Simulation summary

## Au (Fm-3m), (001) surface, 4.1 Å film
DFT-PBE results
remark: doubtful: it includes the strain energy of another functional's geometry
surface energy: 1.30 J/m2
measured: Au (fcc, Fm-3m): mean surface energy = 1.4 J/m²

## rock-salt AgCl (Fm-3m), (001) surface, 14.0 Å film
DFT-PBE results
surface energy: 0.13 J/m2

## GaAlP2 (P3m1), (11-20) surface, 5.8 Å film
DFT-r2SCAN results
surface energy: 0.94 J/m2

## La2AgCuSi2 (P-6m2), (11-20) surface, 8.5 Å film
DFT-PBEsol results
surface energy: 1.32 J/m2

## (110) zinc telluride surface (F-43m, No. 216), thickness t = 10.9 Å
r²SCAN+D4 results
surface energy: 0.42 J/m2
measured: surface energy = 0.56 J/m² ((110) face, fracture energy, fracture experiments)

## (010) ordered GeS0.5Te0.5 surface (Cm, No. 8), thickness t = 17.9 Å
DFT-PBEsol results
surface energy: 0.35 J/m2

## MgZnSe2 (P63mc), (10-10) surface, 7.1 Å film
vdW-DF-cx results
remark: doubtful: it includes the strain energy of another functional's geometry
surface energy: 0.65 J/m2

## (0001) hexagonal close-packed elemental ruthenium surface, thickness t = 6.4 Å
DFT-r2SCAN results
remark: doubtful: it includes the strain energy of another functional's geometry
surface energy: 2.70 J/m2

## β-Si3N4 (P63/m), (0001) surface, 7.3 Å film
PBE+D3(BJ) results
remark: doubtful: it includes the strain energy of another functional's geometry
surface energy: 3.06 J/m2
measured: Si3N4 (phase not stated): mean surface energy = 1.8 J/m² (powder, clean, not oxidised)

## (100) PdPtSi2 surface (Pmn2_1, No. 31), thickness t = 3.6 Å
DFT-PBE results
remark: doubtful: it includes the strain energy of another functional's geometry
surface energy: 1.14 J/m2

## (001) rock salt yttrium(III) nitride surface, thickness t = 9.7 Å
DFT-PBEsol results
surface energy: 1.12 J/m2

## (10-10) zinc germanium dinitride surface (R-3m, No. 166), thickness t = 5.1 Å
DFT (LDA) results
remark: doubtful: it includes the strain energy of another functional's geometry
surface energy: 1.52 J/m2

## (10-10) Al5W surface (P6_322, No. 182), thickness t = 12.6 Å
revPBE results
remark: doubtful: it includes the strain energy of another functional's geometry
surface energy: 2.05 J/m2

## (100) ordered AlAs0.4Sb0.6 surface (I-4m2, No. 119), thickness t = 6.3 Å
DFT-PBE results
remark: doubtful: it includes the strain energy of another functional's geometry
surface energy: 0.63 J/m2

## (11-20) ilmenite sodium metaantimonate surface, thickness t = 10.7 Å
DFT-r2SCAN results
surface energy: 1.24 J/m2

## (11-20) AlAsIn2P2 surface (P3m1, No. 156), thickness t = 6.2 Å
r²SCAN+D3(BJ) results
remark: doubtful: it includes the strain energy of another functional's geometry
surface energy: 0.92 J/m2

## (101) Na2Zn surface (I4/mcm, No. 140), thickness t = 6.7 Å
PBE+D3(BJ) results
remark: doubtful: it includes the strain energy of another functional's geometry
surface energy: 0.44 J/m2

## (11-20) HfSn surface (R-3m, No. 166), thickness t = 11.2 Å
DFT-PBEsol results
surface energy: 1.31 J/m2

## (100) tetragonal hafnium dioxide surface, thickness t = 12.4 Å
MACE-MPA-0 (machine-learned potential) results
surface energy: 1.24 J/m2

## (001) Ge2O6Ti surface (C2, No. 5), thickness t = 5.9 Å
LDA+U results
remark: doubtful: it includes the strain energy of another functional's geometry
surface energy: 1.64 J/m2

## (110) B19 Mg0.5Cd0.5 surface, thickness t = 4.1 Å
DFT-PBE results
surface energy: 0.66 J/m2

## (11-20) CuScTe2 surface (P3m1, No. 156), thickness t = 8.5 Å
PET-OMat-S (machine-learned potential) results
surface energy: 0.36 J/m2

## (0001) β-tritin tetranitride surface, thickness t = 6.9 Å
DFT-PBE results
surface energy: 1.19 J/m2

## (001) Al12Nb surface (Im-3, No. 204), thickness t = 7.6 Å
optB88-vdW results
remark: doubtful: it includes the strain energy of another functional's geometry
surface energy: 1.02 J/m2

## (010) AlNb surface (Cmmm, No. 65), thickness t = 12.9 Å
PET-OMat-S (machine-learned potential) results
surface energy: 1.59 J/m2

## In2Al2PAs3 (Cm), (010) surface, 6.2 Å film
DFT-PBEsol results
surface energy: 0.74 J/m2

## CoCu (P63/mmc), (10-10) surface, 8.6 Å film
DFT-PBE results
surface energy: 1.75 J/m2

## (001) ordered Ge0.5Si0.5O2 surface (P2_1/c, No. 14), thickness t = 9.4 Å
RPBE results
remark: doubtful: it includes the strain energy of another functional's geometry
surface energy: 1.04 J/m2

## (100) Cs2I6Pd surface (I4/mmm, No. 139), thickness t = 9.2 Å
DFT-PBEsol results
remark: doubtful: it includes the strain energy of another functional's geometry
surface energy: 0.13 J/m2

## (110) Bi2La surface (Cmce, No. 64), thickness t = 9.2 Å
vdW-DF-cx results
remark: doubtful: it includes the strain energy of another functional's geometry
surface energy: 0.97 J/m2

## (100) AgAlCo surface (I4mm, No. 107), thickness t = 8.7 Å
DFT-PBE results
remark: doubtful: it includes the strain energy of another functional's geometry
surface energy: 1.63 J/m2

## (10-10) thallium bismuth ditelluride surface (R-3m, No. 166), thickness t = 7.9 Å
DFT-PBE results
surface energy: 0.27 J/m2